DFT results

r2SCAN+D4 predicts that hexagonal Bi2Ge2Te5 has a density of 7.08 g cm⁻³ and an energy above the lowest-energy combination of other phases of 43 meV per atom. When it is measured, the density is 7.244 g/cm³ (trigonal, from X-ray cell).